{"formula": "rhombohedral RhPt2Sn4", "sg": "#166", "xc": "r²SCAN", "formation energy [eV/atom]": -0.5}
{"formula": "cubic MgZrPd2", "sg": "#225", "xc": "PET-MAD-S 1.6 (machine-learned potential)", "formation energy [eV/atom]": -0.7}